Calculated properties

- CsKAgSb (space group P2₁/m, no. 11): HSE shortest Cs nearest-neighbour distance 3.811 angstrom, longest Cs bond length in the first coordination shell 4.250 angstrom